Rb2FeI4 (#4), neutral Rb monovacancy (7-fold site), 28 atoms per supercell | PBEsol0 (remark: doubtful) | computed maximum bandgap in the neighbourhood of the Fermi energy: 1.917 eV | computed energy separation between the highest filled and lowest empty states: 1.917 eV
Cd4STe3 (R3m) | M05-2X | computed maximum bandgap in the neighbourhood of the Fermi energy: 3.270 eV | computed energy separation between the highest filled and lowest empty states: 3.270 eV
cristobalite-like GeSe2 (#122), Mg incorporated on the Ge sublattice, doped with 25% magnesium | QSGW | computed maximum bandgap in the neighbourhood of the Fermi energy: 2.253 eV | computed energy separation between the highest filled and lowest empty states: 2.253 eV [observed: undoped GeSe2 (amorphous): optical gap = 2.1 eV (298 K)]
chalcopyrite CuInTe2, Sb incorporated on the Te sublattice, 1 out of 16 | DFT-HSE06 | computed maximum bandgap in the neighbourhood of the Fermi energy: 0.800 eV | computed energy separation between the highest filled and lowest empty states: 0.000 eV [observed: undoped CuInTe2 (chalcopyrite, I-42d): band gap = 0.95 eV (298 K)]